DFT results

r2SCAN+rVV10 predicts that MnFe2ZnN (P4/mmm) (+1% biaxial strain in the (110) plane) has a magnetic moment of 1.63 μB/atom. HSE06 predicts that TaAgAl (Imma, no. 74) has a frequency of the lowest Γ-point optical mode (negative values denote imaginary frequencies) of 44.13 cm⁻¹. PBEsol predicts that silver aluminate (Pna2<sub>1</sub>, no. 33) (sheared by +1.2% between the [001] and [010] axes) (remark: doubtful) has a one-third of the trace of the high-frequency dielectric tensor of 4.507 and a directionally averaged long-wavelength refractive index of 2.123. PBEsol predicts that V2SbS (R3m) has a mean ρ<sub>0</sub> × λ over crystal directions of 10.07 10⁻¹⁶ Ω m², a ρλ figure of merit for basal-plane transport of 8.197 10⁻¹⁶ Ω m², a ρ<sub>0λ</sub> along c of 18.53 10⁻¹⁶ Ω m², a ν<sub>VRH</sub> of 0.357, a longitudinal wave velocity of the polycrystalline aggregate of 5.359 km s⁻¹ and a transverse sound velocity v<sub>t</sub> of the polycrystalline aggregate of 2.530 km s⁻¹. PBEsol gives PbHg2TeSSe (P21) an electron band mass of 0.29 m_0. r²SCAN predicts that Ba<sub>2</sub>FeSbO<sub>6</sub> (Fm-3m, no. 225) (remark: not the ground state) has a frequency of the lowest Γ-point optical mode (negative values denote imaginary frequencies) of 128.6 cm⁻¹. MACE-MPA-0+D3(BJ) (machine-learned potential) predicts that PtSn<sub>2</sub>S<sub>5</sub>Se (P3m1, no. 156) has a bulk modulus K of 46 GPa. HSE12 gives TiIr2Cu (P4/mmm) a DOS within ~0.2 eV of E<sub>F</sub> of 0.567 states/eV per atom and a ⟨v<sub>F</sub>⟩ of 4.172 10⁵ m/s. HISS gives Ta<sub>2</sub>W<sub>3</sub>Mo<sub>2</sub> (R-3m, no. 166) an atomic volume of 16.1 Å3/atom. SevenNet-l3i5 (machine-learned potential) gives Mg6InSn (P4/mmm) a frequency of the lowest Γ-point optical mode (negative values denote imaginary frequencies) of 53.10 cm⁻¹. PBEsol predicts that Ba5Bi2O2 (P4/mmm) has a Hill-averaged shear modulus G<sub>H</sub> of 15.61 GPa, a polycrystalline Young's modulus (Hill) of 41.38 GPa, an elastic stiffness coefficient c<sub>11</sub> of 55.74 GPa, an elastic stiffness coefficient c<sub>12</sub> of 45.52 GPa, an elastic stiffness coefficient c<sub>13</sub> of 21.44 GPa and an elastic stiffness coefficient c<sub>33</sub> of 68.09 GPa. SCAN gives TaNbAu8 (Cmmm) (remark: doubtful: it includes the strain energy of another functional's geometry) an alloy formation enthalpy from the I4/mmm parent compounds TaAu<sub>4</sub> and NbAu<sub>4</sub> of -1.338 meV per atom. PBEsol gives Au<sub>2</sub>Cu<sub>3</sub> (I4/mmm, no. 139) a frequency of the lowest Γ-point optical mode (negative values denote imaginary frequencies) of 83.47 cm⁻¹. WC gives Zr<sub>3</sub>Zn (Pmmm, no. 47) a frequency of the lowest Γ-point optical mode (negative values denote imaginary frequencies) of 114.1 cm⁻¹. r²SCAN predicts that ScZrN (P-6m2, no. 187) (+1.5% isotropic strain within the (11-20) plane) has a frequency of the lowest Γ-point optical mode (negative values denote imaginary frequencies) of 41.58 cm⁻¹. MVS gives Pd<sub>2</sub>Si<sub>3</sub> (P6<sub>3</sub>/mmc, no. 194) (-1.2% [0001] uniaxial strain) a DOS within ~0.2 eV of E<sub>F</sub> of 0.242 states/eV per atom. PBEsol+D3 predicts that oxalic acid (P2<sub>1</sub>/c, no. 14) has a frequency of the lowest Γ-point optical mode (negative values denote imaginary frequencies) of 88.81 cm⁻¹. EAM (force field) predicts that Ti<sub>2</sub>AgAl<sub>3</sub> (Cmmm, no. 65) (biaxially strained by +1.5% in the (010) plane, cell otherwise fixed) (remark: doubtful: it relaxed to a cell whose proportions differ from the given one's by over 8%) has a frequency of the lowest Γ-point optical mode (negative values denote imaginary frequencies) of 91.04 cm⁻¹. PBEsol predicts that D019 WCo<sub>3</sub> (-1% isotropic strain within the (0001) plane) has a frequency of the lowest Γ-point optical mode (negative values denote imaginary frequencies) of 115.8 cm⁻¹. PBEsol gives WMoRu (P4/nmm) a ΔH<sub>f</sub> of 0.12 eV atom⁻¹. r2SCAN+D3(BJ) gives Na2CsNbO4 (I-42m) (-1% biaxial strain in the (001) plane) an E(ε) − E(0) of 1.094 meV per atom and an average in-plane stress (σ<sub>xx</sub> + σ<sub>yy</sub>)/2 (tensile > 0) of -1.010 GPa. SevenNet-l3i5 (machine-learned potential) predicts that RhCu<sub>2</sub>In (P4/mmm, no. 123) (+1.2% [001] uniaxial strain) has an E(ε) − E(0) of 0.420 meV per atom and an axial stress under uniaxial loading (tensile positive) of 0.772 GPa. HISS gives Li4OBrI (I4mm) a calculated band gap E<sub>g</sub> of 5.85 eV. evGW@r2SCAN predicts that TlRb<sub>2</sub>KCl<sub>6</sub> (#148) has a calculated band gap E<sub>g</sub> of 5.94 eV.